| compound | case | method | remark | result |
|---|---|---|---|---|
| amorphous oxide of In and Ga in the atomic ratio 3:1 | O atom (neighbours In at 2.04 Å (which has 4 O), In at 2.06 Å (5 O), In at 2.09 Å (5 O); 2.54 Å from the defect) at an O vacancy (charge 0; the missing O was bonded to 2 In and 1 Ga; nearest metals Ga at 1.6 Å, In at 2.2 Å, In at 2.6 Å, Ga at 3.0 Å and In at 3.6 Å) | DFT (r2SCAN) | such values missed their lab check; a learned potential made the glass | NQCC C_Q for ¹⁷O 6.86 MHz; η (EFG) 0.41 |
| polar Pca2₁ phase of ZrO2 with 12.5 cat.% Sc and 12.5 cat.% Ta | no applied stress, one quasirandom Zr24Sc4Ta4O64 supercell, single-domain homogeneous reversal by way of the T phase (P4_2/nmc) | DFT (r2SCAN) | not checked against measurements | activation barrier for ferroelectric switching 48.4 meV per formula unit; energy difference between the reversed and initial states at fixed dopant positions -0.4 meV per formula unit; spontaneous polarisation along c, taken as half the switched charge 51.8 μC cm⁻² |
| amorphous In-Ga-Zn oxide (In:Ga:Zn = 1:1:4) | O atom (neighbours Ga at 1.87 Å (which has 4 O), Ga at 2.01 Å (5 O), Zn at 2.06 Å (4 O), Zn at 2.08 Å (4 O)), defect-free, quenched sample 2, 1 eV broadening, energy scale calibrated to ZnO's measured peak | LAK with a full core hole on r2SCAN geometries | such values missed their lab check; a learned potential made the glass | O K-edge absorption onset at a cross section of 0.25 Mb 533.05 eV; centroid energy of the O K-edge absorption spectrum between 528 and 548 eV 538.47 eV; location of the 1st of 2 maxima in the O K-edge absorption cross-section 535.4 eV; energy of the 2nd of 2 peaks in the O K-edge XANES 537.0 eV |
| the aqueous cleavage of the Si-O bond of Si(OH)-O at a corner of the cube Si8O12, whose other corners bear H (a cluster model of SiO2) by F⁻ | 3 further explicit waters, etchant at 1 mol/L, associative path | r2SCAN-D4/SMD//B3LYP-D4 | this method missed its lab check; the change with temperature is unreliable; B3LYP-D4 and ωB97M-V disagree, so the saddle may be misplaced | log10 of the Eyring rate constant per bond (s⁻¹) at 80 °C and 1 M etchant -5.5 |
| a-InGaZnO4 (cooling rate 270 K/ps) | O atom (bonded to 3 In; 2.89 Å from the defect) at an O vacancy holding one H (charge +1; as H on metal; the missing O was bonded to 2 In and 2 Zn; nearest metals Zn at 1.7 Å, Zn at 2.0 Å, In at 2.1 Å, In at 3.0 Å and In at 3.5 Å) | DFT (r2SCAN) | not checked against measurements; a learned potential made the glass; without the cell's charged background, about 0.2 eV higher per unit of positive charge; with the core hole its sign may differ | initial-state O 1s core-level binding energy shift relative to the O average in the defect-free film -0.52 eV; initial-state oxygen 1s core-electron binding energy minus that of the same atom without the defect 0.08 eV |
| diffusion of the Ni self-interstitial along the (101) twin boundary in MnP-type NiSi | - | DFT (r2SCAN) | not checked against measurements | migration barrier E_m, [010] direction 0.24 eV |
| HCl attack on the germanium model cluster Ge(GeH3)(OH)2-GeH3 with Ge–Ge bond rupture in aqueous solution | 1 M pre-complexed etchant, +3 explicit H2O, direct reaction, no adduct formed | ωB97M-V/SMD//B3LYP-D4 | this method missed its lab check | ΔG(separated reactants → reactant complex) at 25 °C 2.6 kJ/mol; ΔG(TS1) vs. separated reactants (Ge-Cl forms, Ge-Ge breaks, 25 °C) 124.0 kJ/mol; free energy at 25 °C of the bond-cleaved intermediate with a new group on the centre, relative to the isolated reactants 118.9 kJ/mol; ΔG of the product complex vs. separated reactants (25 °C) -15.1 kJ/mol |
| isolated system of one neutral arsenic atom and one neutral ruthenium atom | in the lowest electronic state located | scalar-relativistic r2SCAN | - | E(next) − E(lowest) for the electron configurations found at R = 2 Å 0.03 eV |